| compound | case | theory | remark | result |
|---|---|---|---|---|
| the reaction Ni(CH3N(CH3)CH2C(CH3)O)* → Ni* + CH3N(CH3)CH2C(CH3)O* on Ni/Si-terminated NiSi(111) | - | rev-vdW-DF2 | the barrier may be too low, as DFT didn't follow the whole path | length of the breaking Ni-N bond in the transition state 3.01 Å; rigid-slab imaginary frequency at the first-order saddle point, given as a positive number 19 cm⁻¹; Q_ads^TS (Bader, net) -1.61 e; change in forward activation energy on including zero-point energy -0.05 eV |
| the reaction Ni(iPr-dad)* → Ni* + iPr-dad* on Ni(111) | iPr-dad: 1,4-diisopropyl-1,4-diazabutadiene | rev-vdW-DF2 | - | length of the breaking Ni-N bond in the transition state 2.70 Å; rigid-slab imaginary frequency at the first-order saddle point, given as a positive number 75 cm⁻¹; Q_ads^TS (Bader, net) -0.44 e; change in forward activation energy on including zero-point energy -0.03 eV |
| the reaction Ni(iPr-dad)* → Ni* + iPr-dad* on Si-terminated NiSi2(111) | iPr-dad: 1,4-diisopropyl-1,4-diazabutadiene | rev-vdW-DF2 | the saddle has no imaginary mode on a rigid slab; the barrier may be too low, as DFT didn't follow the whole path | length of the breaking Ni-N bond in the transition state 2.71 Å; Q_ads^TS (Bader, net) -1.73 e; change in forward activation energy on including zero-point energy -0.02 eV |
| reaction Ni(CH3N(CH3)CH2CHN(CH3)CH3)* → Ni* + CH3N(CH3)CH2CHN(CH3)CH3* on Al/Ni-terminated NiAl(110) | - | rev-vdW-DF2 | the saddle has no imaginary mode on a rigid slab; DFT didn't follow the whole path | length of the breaking Ni-N bond in the transition state 2.94 Å; Q_ads^TS (Bader, net) -1.26 e; change in forward activation energy on including zero-point energy -0.06 eV |